When Sr3Sc2O6 (space group I4/mmm) (+6.75% shear strain between [100] and [001]) is calculated with PET-OMAD-S (machine-learned potential), the strain energy is 9.521 meV per atom and the shear stress is 3.181 GPa.

We ran PBEsol+SOC on CoPt (space group P-3m1, #164) (+1% biaxial strain in the (0001) plane) and found that its magnetic moment is 1.0 μB per atom. When unstrained CoPt (tetragonal, P4/mmm) is measured, the saturation moment per atom is 1.18 μB (low temperature).

We ran SevenNet-l3i5 (machine-learned potential) on Ba2FeNi3P8 (space group P-4m2, #115) and found that its lowest optical-branch frequency at the BZ center (negative for an imaginary mode) is 60.12 1/cm.

When Ba4GaTaO8 (space group Cmmm, #65) is calculated with LDA (remark: doubtful: it includes the strain energy of another functional's geometry), the formation energy per atom is -3.0 eV/atom.